Simulation summary

According to r2SCAN, a Zn atom (bonded to 4 O; 3.50 Å from the defect) at an O vacancy holding one H (charge +1; as H on metal; the missing O was bonded to 2 In and 1 Zn; nearest metals Zn at 1.9 Å, In at 2.1 Å, In at 2.3 Å, Ga at 3.2 Å and Ga at 3.3 Å) in a-InGaZnO4 model prepared by cooling at 270 K/ps (remark: not checked against measurements; a learned potential made the glass; without the cell's charged background, about 0.2 eV higher per unit of positive charge; with the core hole its sign may differ) has an initial-state ΔBE(Zn 1s) vs. the Zn mean in the defect-free film of 0.12 eV and an initial-state Zn 1s core-level binding energy shift relative to the same atom in the defect-free structure of 0.31 eV.